- C40 VSi2(0001) / 7 atomic planes of Ta-terminated rock-salt TaN(111) / C40 VSi2(0001) junction, bottom/middle/top, surface cell ratio 3:7:3, ε_max = 3.1%, in-plane rotation of close-packed rows between adjacent crystals 18° (lower interface), 18° (upper interface): RPBE (remark: the same calculation in r2SCAN missed its lab check; an idealized interface) work of adhesion (between the lower VSi2 and the TaN) 4.17 J/m²
- L12 Al3Sc(111) / 7 atomic planes of N-terminated rock-salt TaN(111) / L12 Al3Sc(111) junction, bottom-to-top order, 4:13:4 commensurate interface supercell (surface cells per layer), max. strain 2.1%, layer-to-layer twist of close-packed rows 14°, then 14°, top and bottom electrodes aligned: RPBE (remark: the same calculation in r2SCAN missed its lab check; an idealized interface) work of adhesion (between the lower Al3Sc and the TaN) 1.11 J/m²
- fcc Rh(111)/bcc Nb(110)/fcc Rh(111) sandwich with 4 atomic layers of Nb, bottom-to-top order, 11:9:11 commensurate interface supercell (surface cells per layer), max. strain 0.4%, layer-to-layer twist of close-packed rows 5°, then 5°, top and bottom electrodes aligned: RPBE (remark: the same calculation in r2SCAN missed its lab check; an idealized interface) work of adhesion (between the Nb and the upper Rh) 4.39 J/m²